{"compound": "rhombohedral NiCuF6", "space_group": "R-3", "method": "DFT-LDA", "remark": "doubtful: it includes the strain energy of another functional's geometry", "formation energy [eV/atom]": -1.65}
{"compound": "monoclinic NbSnPt2S8", "space_group": "P2/m", "method": "revTPSS", "remark": "doubtful: it includes the strain energy of another functional's geometry", "formation energy [eV/atom]": -0.47}
{"compound": "monoclinic Ga4As3F3", "space_group": "Cm", "method": "r2SCAN meta-GGA", "formation energy [eV/atom]": -1.32}
{"compound": "trigonal Ga8P4As3Sb", "space_group": "P3m1", "method": "MACE-MPA-0 (machine-learned potential)", "formation energy [eV/atom]": -0.34}